Calculated properties

1. thermal ALD of Mo on Mo(110) from MoF5, then CH3CH2I, then H2, doses: 10 Pa for 2 s then 100 Pa for 10 s then 100 Pa for 10 s, with 5 s purges: a mean-field microkinetic model on optB88-vdW//rev-vdW-DF2 (worse than guessing on published processes) (remark: this model missed its lab check; no growth of Mo; that may be false, as this functional puts deposition too far uphill) net growth per cycle of molybdenum at a deposition temperature of 100 °C 0.015 atoms/nm²